Relaxed structures from a DFT study of the gas-phase oxidative addition RhCl(CO)2 + HBr → RhHBrCl(CO)2

They can include metastable forms and fragments. Learned potentials proposed many of the starting structures.

A free molecule (1 Br, 2 C, 1 Cl, 1 H, 2 O and 1 Rh atoms, singlet), relaxed in ωB97X-D3(BJ):
8
pbc="F F F"
Rh -0.148 -0.133 0.133
Br 1.651 -1.761 0.207
C 0.613 0.773 1.692
O 1.077 1.322 2.558
C -0.783 -0.917 -1.544
O -1.12 -1.337 -2.532
Cl -1.97 1.269 0.189
H 0.679 0.784 -0.703
